First-principles data

Task: estimate the r2SCAN+rVV10 result for the MoTeS/W0.5Mo0.5S2 vdW heterojunction.
Answer: Eb 17.9 meV Å⁻², interlayer distance 3.36 Å and interface dipole energy 0.0631 eV